amorphous 10:1:1 indium-gallium-zinc oxide, O atom (of a hydroxyl; neighbours Zn at 2.08 Å (which has 4 O), In at 2.18 Å (5 O), In at 2.35 Å (6 O); H at 0.985 Å; 0.99 Å from the defect) at interstitial H (charge +1; as a hydroxyl; nearest metals In at 2.5 Å, In at 2.7 Å, Zn at 2.7 Å, In at 2.9 Å and In at 3.1 Å) by LAK on r2SCAN geometries (remark: such values missed their lab check; a learned potential made the glass) => NQCC C_Q for ¹⁷O -5.54 MHz, quadrupole asymmetry parameter η 0.41
SiClF3(ads) → SiF3(ads) + Cl(ads) on C54-TiSi2(131) (Si/Ti termination, a < b < c) by harmonic transition-state theory on RPBE//rev-vdW-DF2 => decadic logarithm of the forward rate coefficient in s⁻¹ at 200 °C 9.0, decadic logarithm of the forward rate coefficient in s⁻¹ at 300 °C 9.6, decadic logarithm of the forward rate coefficient in s⁻¹ at 400 °C 10.0, common logarithm of the rate constant of the back reaction in s⁻¹ per site, at 300 °C and unit coverages -4.0, log₁₀ of the surface reaction probability per collision from the gas phase at 300 °C -6.7
an intermediate of the gas-phase silylation Ir(Me-amd)(CO)2 + SiH4 → Ir(SiH3)(CO)2 + HMe-amd, singlet, whose only reacting bonds are the old Ir-N and the new Ir-Si; HMe-amd: N,N'-dimethylacetamidine, Me-amd: N,N'-dimethylacetamidinate by r2SCAN-D4//ωB97X-D3(BJ) (remark: not checked against measurements) => ΔH(298 K) relative to separated reactants -50.1 kJ/mol
SiH4 adsorbed on α-cristobalite SiO2(101) with 4.9 OCH3 per nm², undissociated, 0.61 molecules/nm² by HSE06-D3//r2SCAN+rVV10 (remark: not checked against measurements) => adsorption energy E_ads (negative = exothermic) -0.28 eV
gaseous Co(CO)(NO)(N2), name: carbonyl(dinitrogen)(nitrosyl)cobalt by ωB97M-V//ωB97X-D3(BJ) (remark: spin-contaminated) => proportion of Co 3d character in the extra electron's orbital in the optimised anion structure 38 %, proportion of N 2p character in the extra electron's orbital in the optimised anion structure 34 %, proportion of C 2p character in the extra electron's orbital in the optimised anion structure 14 %, proportion of O 2p character in the extra electron's orbital in the optimised anion structure 7 %, portion of the geometry-optimised anion's extra-electron orbital falling outside the shells occupied in the free atoms 7 %, root-mean-square radius of the excess electron's orbital at the optimized anion geometry 1.9 Å
cubic boron arsenide, zirconium-on-boron substitution (Zr_{B}), dopant-favourable growth limit, (Δμ_Zr, Δμ_B) = (-2.88, -0.24) eV with respect to the elements by r2SCAN with HSE06 band edges (remark: the defect may not keep this charge in a larger cell; not checked against measurements) => formation energy at the VBM for charge state +2 5.99 eV
gas-phase dissociative ionization e⁻ + CoCl2(py) → CoCl(py) + Cl⁺ + 2 e⁻, py: pyridine by ωB97M-V//ωB97X-D3(BJ) (remark: not checked against measurements) => thermochemical threshold E_th(0 K) 16.76 eV
bare TiN(100), TiCl4 adsorbed on a full inhibitor layer of acetic acid (bound by AcOH → C2H3O2* + ½ H2; 5.6 per nm²), less one molecule per cell,, 1.78 nm² cell by r2SCAN+rVV10 (remark: not checked against measurements) => molecular E_ads, negative for exothermic adsorption -1.93 eV
amorphous InGaZnO4, O atom (bonded to 1 In, 2 Ga and 1 Zn; 3.07 Å from the defect) at interstitial H (charge -1; as H on metal; nearest metals Zn at 1.7 Å, In at 1.8 Å, Ga at 2.9 Å, Zn at 3.0 Å and In at 3.2 Å) by HSE06 on r2SCAN geometries (remark: such values missed their lab check; a learned potential made the glass; usually not the lowest form at this charge; includes a lasting rearrangement of the glass) => NQCC C_Q for ¹⁷O -2.54 MHz
Si [Fd-3m], In on Si's site at the extrinsic stacking fault on (111), charge -1 by PBEsol on rescaled r2SCAN geometries (VASP) (remark: not checked against measurements) => segregation energy at the site closest to the fault plane (negative = bound) -0.028 eV, E_seg at the most stable site near the fault, negative for binding -0.065 eV
amorphous HfO2 with 6.7 OH per nm², surface Hf atom (bonded to 6 O, and to I of the adsorbate; 3.2 Å below the adsorbate-free surface's top heavy atom) beside reacted HI (split into I (on Hf) and H (on O)), coverage 0.84 per nm² by HSE06 ΔSCF on r2SCAN+rVV10 geometries (remark: its lab check passed, but had no case like this; one small patch, and a learned potential made the glass; other products may be lower; less sure for a transition metal in a compound) => Hf 4f7/2 relative binding energy (substrate line set to zero) 0.25 eV
amorphous In-Ga oxide (In:Ga = 1:5), O atom (neighbours Ga at 1.84 Å (which has 4 O), Ga at 1.99 Å (5 O), In at 2.19 Å (5 O); H at 1.93 Å; 1.93 Å from the defect) at interstitial H (charge 0; as H on metal; nearest metals Ga at 2.1 Å, Ga at 2.2 Å, Ga at 2.9 Å, Ga at 2.9 Å and In at 3.1 Å) by LAK on r2SCAN geometries (remark: a learned potential made the glass; the structure isn't a minimum in HSE06; this form is never the stable one in HSE06) => ¹⁷O isotropic hfcc -80.0 MHz, ¹⁷O HFC tensor principal value of least magnitude -43.0 MHz, intermediate-magnitude principal component of the oxygen-17 hyperfine interaction -45.0 MHz, ¹⁷O HFC tensor principal value of greatest magnitude -151 MHz
hydroxylated m-ZrO2(-111) with 4.5 × 10¹⁴ bridging OH/cm², H2 adsorbed on a full inhibitor layer of bis(dimethylamino)dimethylsilane (bound by SiMe2(NMe2)2 + H* → SiC4H12N* + C2H7N; 2.3 per nm²), at a gas pressure of 10 Pa, in a 1.33 nm² simulation cell by transition-state theory on HSE06-D3(BJ)//r2SCAN+rVV10 (remark: r2SCAN+rVV10 missed its lab check on layers' densities and losses) => lg θ_eq for molecular adsorption at 250 °C, with no reactions considered -8.9
bare Ir(111), surface Ir atom (bonded to 9 Ir, and to C of the adsorbate; 0.1 Å above the adsorbate-free surface's top heavy atom) beside the adsorbed product of the step Me* → CH2* + H* (earlier: Me is adsorbed alone), coverage 0.98 per nm² by r2SCAN on r2SCAN+rVV10 geometries (remark: the product may have lower forms) => Bader charge on Ir in the ground state 0.05 e, Bader atomic charge q(Ir) in the core-hole final state, hole charge counted -0.12 e
4H-silicon carbide [P6_3mc, no. 186], fluorine-on-carbon substitution paired with a boron-on-carbon substitution (F_{C}–B_{C}), 4H polytype, charge +1, spin 1/2, on the quasi-cubic site of C and the quasi-cubic site of C, about C1 symmetry, nucleus: Si with 3 C at 1.89 to 1.90 Å and 1 B at 1.96 Å, 6.32 Å from the atom with the most spin by DFT-HSE06 (remark: this charge is never the stable one; the isotropic part lacks core polarization) => A_iso(²⁹Si) -25.8 MHz, silicon-29 dipolar hyperfine coupling constant (A∥ − A_iso)/2 -1.71 MHz
amorphous 2:1:1 indium-gallium-zinc oxide, O atom (neighbours In at 2.09 Å (which has 5 O), In at 2.13 Å (4 O), In at 2.29 Å (6 O), In at 2.30 Å (6 O); 2.55 Å from the defect) at an O vacancy (charge +2; the missing O was bonded to 3 In; nearest metals In at 2.2 Å, In at 2.5 Å, Ga at 2.7 Å, Zn at 2.7 Å and Zn at 2.8 Å) by HSE06 on r2SCAN geometries (remark: such values missed their lab check; a learned potential made the glass; includes a lasting rearrangement of the glass) => NQCC C_Q for ¹⁷O -2.37 MHz, quadrupole asymmetry parameter η 0.53